Computed values

## the gas-phase dissociative ionization e⁻ + WO2Br2 → WO2Br + Br⁺ + 2 e⁻
B2GP-PLYP-D3(BJ)//ωB97X-D3(BJ) results
remark: not checked against measurements
minimum energy thermochemically required for the reaction at 0 K: 15.83 eV

## amorphous Ta2O5 with 4.7 OH per nm², surface O atom (bonded to Ta, and to Al of the adsorbate; 1.2 Å below the adsorbate-free surface's top heavy atom) beside the adsorbed product of the step O-H* + AlMe3 → O-AlMe2* + CH4, coverage 0.79 per nm²
r2SCAN+rVV10 results
remark: one small patch, and a learned potential made the glass; the surface is metastable, as it has a lower form; the product may have lower forms
bond distance R(O–Ta): 1.83 Å
O–Al bond length to the adsorbate: 1.81 Å